{"compound": "the gas-phase dissociative electron attachment e⁻ + Mg(CF3)2 → Mg(CF3) + CF3⁻", "method": "PBE0-D3(BJ)//ωB97X-D3(BJ)", "remark": "not checked against measurements", "minimum energy thermochemically required for the reaction at 0 K [eV]": 1.03}
{"compound": "gas-phase ion-pair formation e⁻ + SnCp(OH) → SnCp⁺ + OH⁻ + e⁻", "method": "PBE0-D3(BJ)//ωB97X-D3(BJ)", "remark": "not checked against measurements", "minimum energy thermochemically required for the reaction at 0 K [eV]": 7.46}
{"compound": "gas-phase ion-pair formation e⁻ + GeCl(OMe) → Ge(OMe)⁺ + Cl⁻ + e⁻", "method": "ωB97M-V//ωB97X-D3(BJ)", "remark": "not checked against measurements", "minimum energy thermochemically required for the reaction at 0 K [eV]": 7.14}
{"compound": "gas-phase dissociative ionization e⁻ + InMe2(Me-amd) → InMe(Me-amd) + CH3⁺ + 2 e⁻", "system": "Me-amd: N,N'-dimethylacetamidinato", "method": "ωB97M-V//ωB97X-D3(BJ)", "remark": "not checked against measurements", "minimum energy thermochemically required for the reaction at 0 K [eV]": 12.56}
{"compound": "gas-phase dissociative ionization e⁻ + Nb(NtBu)(OH)3 → Nb(OH)3 + NtBu⁺ (rearranged) + 2 e⁻", "method": "ωB97M-V//ωB97X-D3(BJ)", "remark": "not checked against measurements; a ground state's spin is unsure", "minimum energy thermochemically required for the reaction at 0 K [eV]": 11.48}
{"compound": "the gas-phase dissociative electron attachment e⁻ + TeHCl → TeH⁻ + Cl", "method": "B2GP-PLYP-D3(BJ)//ωB97X-D3(BJ)", "remark": "not checked against measurements", "minimum energy thermochemically required for the reaction at 0 K [eV]": 0.47}
{"compound": "dissociative electron attachment to gas-phase In(SH) giving SH⁻ and In", "method": "r2SCAN-D4//ωB97X-D3(BJ)", "remark": "not checked against measurements", "minimum energy thermochemically required for the reaction at 0 K [eV]": 1.00}
{"compound": "dissociative ionization of gaseous Sr(OH)2 to Sr(OH)⁺ + OH + 2e⁻ by electron impact", "method": "ωB97M-V//ωB97X-D3(BJ)", "remark": "not checked against measurements", "minimum energy thermochemically required for the reaction at 0 K [eV]": 9.50}